With PET-OMat-S (machine-learned potential), we obtain for a (001)-oriented Ni4Al surface in I4/m, tetragonal (thickness t = 7.1 Å) a γ_surf of 2.30 J/m^2.
With PBEsol, we obtain for the (10-10) surface of CuPd6AuSn4 in P-3m1 (11.7 Å film) a γ_surf of 1.17 J/m^2.
With PBEsol, we obtain for a (11-20)-oriented Zn5S2SeTe2 surface in R3m, rhombohedral (thickness t = 6.0 Å) a γ_surf of 0.33 J/m^2.
In the lab, CaCO3 (R-3c) shows a surface energy of 0.23 J/m² (single crystal, solid-vapour). With PBEsol, we obtain for a (001)-oriented aragonite calcium carbonate surface (thickness t = 4.0 Å) a γ_surf of 0.60 J/m^2.
Calculations on a (010)-oriented Pd3NiZn2 surface in Cmmm, orthorhombic (thickness t = 12.7 Å) with HISS (remark: doubtful: it includes the strain energy of another functional's geometry) yield a γ_surf of 1.34 J/m^2.
With r2SCAN+rVV10, we obtain for the (11-20) surface of SrRuFeO6 in P312 (5.0 Å film) a γ_surf of 0.73 J/m^2.
Calculations on a (001)-oriented VCu2 surface in I4/mmm, tetragonal (thickness t = 11.3 Å) with r2SCAN+D3(BJ)-ATM yield a γ_surf of 2.18 J/m^2.
With LDA+U, we obtain for a (11-20)-oriented MnNiF6 surface in R-3, rhombohedral (thickness t = 12.4 Å) (remark: doubtful: it includes the strain energy of another functional's geometry) a γ_surf of 1.32 J/m^2.
Calculations on the (001) surface of AlSn4 in Ccce (13.2 Å film) with r2SCAN (remark: doubtful: it includes the strain energy of another functional's geometry) yield a γ_surf of 0.41 J/m^2.
With HSE06, we obtain for a (110)-oriented Zr3Ag5 surface in P4/mmm, tetragonal (thickness t = 9.4 Å) (remark: doubtful: it includes the strain energy of another functional's geometry) a γ_surf of 1.26 J/m^2.
Calculations on a (100)-oriented Ga5P2AsSb2 surface in Imm2, orthorhombic (thickness t = 8.1 Å) with WC (remark: doubtful: it includes the strain energy of another functional's geometry) yield a γ_surf of 0.64 J/m^2.
With r2SCAN, we obtain for a (10-10)-oriented La3CoGa3Sn2 surface in P-62m, hexagonal (thickness t = 6.4 Å) a γ_surf of 0.76 J/m^2.
With vdW-DF-cx, we obtain for a (100)-oriented Pd7Cu5 surface in C2/m, monoclinic (thickness t = 10.8 Å) (remark: doubtful: it includes the strain energy of another functional's geometry) a γ_surf of 2.18 J/m^2.
Calculations on a (100)-oriented hafnium germanate surface in P4/nbm, tetragonal (thickness t = 5.1 Å) with HSE06 yield a γ_surf of 0.80 J/m^2.
Calculations on a (110)-oriented Au4Si surface in I-42m, tetragonal (thickness t = 4.0 Å) with r2SCAN yield a γ_surf of 0.90 J/m^2.
Calculations on the (100) surface of ZrCoGe in Pnma (13.0 Å film) with MACE-MPA-0 (machine-learned potential) yield a γ_surf of 2.09 J/m^2.
With rVV10, we obtain for a (110)-oriented Hf3Cu surface in P4/mmm, tetragonal (thickness t = 11.0 Å) (remark: doubtful: it includes the strain energy of another functional's geometry) a γ_surf of 1.97 J/m^2.
Calculations on a (001)-oriented Sm3SbO3 surface in C2/m, monoclinic (thickness t = 10.5 Å) with PET-OMat-S (machine-learned potential) yield a γ_surf of 0.82 J/m^2.
Calculations on a (001)-oriented MnCo4Ge6 surface in I-42m, tetragonal (thickness t = 8.5 Å) with PBEsol yield a γ_surf of 1.69 J/m^2.
Calculations on a (100)-oriented Sc3SeS2 surface in Immm, orthorhombic (thickness t = 3.7 Å) with PBEsol yield a γ_surf of 1.04 J/m^2.
Calculations on a (101)-oriented LaNi4Ge2 surface in I4/mcm, tetragonal (thickness t = 13.1 Å) with optPBE-vdW (remark: doubtful: it includes the strain energy of another functional's geometry) yield a γ_surf of 1.42 J/m^2.
With PBEsol, we obtain for a (010)-oriented SrAg2GaSn surface in Imm2, orthorhombic (thickness t = 9.0 Å) a γ_surf of 0.88 J/m^2.
Calculations on the (010) surface of Ca2PtAu in P21/m (4.4 Å film) with SevenNet-l3i5 (machine-learned potential) yield a γ_surf of 0.60 J/m^2.
With r2SCAN, we obtain for a (11-20)-oriented MgScCu2Ga2 surface in P-3m1, trigonal (thickness t = 6.4 Å) a γ_surf of 1.50 J/m^2.
With PBEsol, we obtain for a (11-20)-oriented BaIr2PdGa4 surface in R-3m, rhombohedral (thickness t = 10.6 Å) a γ_surf of 1.19 J/m^2.
Calculations on a (110)-oriented WPt3Cu2 surface in P4/mmm, tetragonal (thickness t = 7.8 Å) with EAM (force field) yield a γ_surf of 2.33 J/m^2.
Calculations on a (100)-oriented CaAu2GaAl surface in P4/nmm, tetragonal (thickness t = 6.5 Å) with HSE06 (remark: doubtful: it includes the strain energy of another functional's geometry) yield a γ_surf of 0.94 J/m^2.
With HSE06, we obtain for the (010) surface of YAu6Al in C2/m (6.5 Å film) (remark: doubtful: it includes the strain energy of another functional's geometry) a γ_surf of 1.01 J/m^2.
With HSE06, we obtain for a (11-20)-oriented CdHgO2 surface in R-3m, rhombohedral (thickness t = 3.5 Å) a γ_surf of 0.29 J/m^2.
Calculations on a (010)-oriented Cs2PdBi2 surface in Cmcm, orthorhombic (thickness t = 22.7 Å) with PET-OMat-S (machine-learned potential) yield a γ_surf of 0.09 J/m^2.
Calculations on the (110) surface of Fe5PtPd3Ni in P4mm (5.6 Å film) with EAM (force field) yield a γ_surf of 1.89 J/m^2.
With MEAM (force field), we obtain for the (100) surface of Ti5Pd in Cmmm (4.4 Å film) a γ_surf of 2.64 J/m^2.